- Zn4CdS3Te2 (P1): PBEsol cell volume per atom 23 Å³ per atom
- chalcopyrite AlCuSe2, -2% biaxial strain parallel to (100): PBEsol (remark: doubtful) orientationally averaged electronic relative permittivity εr,∞ 8.316, mean long-wavelength refractive index 2.884; vs measured: unstrained AlCuSe2 (I-42d): electronic permittivity 6.3 (298 K, from refractive index squared); unstrained AlCuSe2 (chalcopyrite, I-42d): refractive index 2.6